{"compound": "beta-Sn3N4", "system": "(0001) face, 8.6 Å film", "method": "PET-OMat-S (machine-learned potential)", "remark": "doubtful: the cell's symmetry or starting geometry may have kept it from a lower structure", "surface energy [J/m²]": 1.5}
{"compound": "monoclinic GeSi2N4", "space_group": "P21/m", "method": "PBE", "volume [Å³ per atom]": 11}
{"compound": "orthorhombic In2Al2N3P", "space_group": "Pmm2", "system": "point defect Zn_Al (next to 2 N), 1 in 8", "method": "r²SCAN", "density of states within about 0.4 eV of the Fermi level [states/eV per atom]": 0.083}
{"compound": "MgZnSe2", "space_group": "P3m1", "system": "Cu substituting for Zn, 1 in 9", "method": "r²SCAN", "net spin moment of the cell [μB]": 1, "largest spin moment on one atom [μB]": 0.348}